We ran r2SCAN+rVV10 on a Zr atom (in C4H13N2OZr; bonded to O and 2 N, and to 2 O of the surface) of the adsorbed product of the step O-Zr(NMe2)3* + H2O → O-Zr(NMe2)2(OH)* + HNMe2 (earlier: Zr(NMe2)4 binds at O-H and loses NMe2 as HNMe2) on hydroxyl-covered monoclinic HfO2(-111) with OH densities of 2.3 nm⁻² (terminal) and 2.3 nm⁻² (bridging) (θ = 0.76 nm⁻²) (remark: the product may have lower forms) and found that its Zr–O bond length is 1.96 Å, its length of the shortest zirconium–nitrogen bond is 2.18 Å, its d_max(Zr–N) is 2.21 Å, its shortest Zr(adsorbate)–O(surface) bond length is 1.94 Å, its distance from Zr to the farthest surface O atom bonded to it is 2.18 Å and its Δz above the uppermost heavy atom of the adsorbate-free surface is 0.9 Å.